First-principles data

Task: estimate the PET-MAD-S 1.6 (machine-learned potential) result for La2Rh2PdSn3 (Amm2).
Answer: compression modulus 83 GPa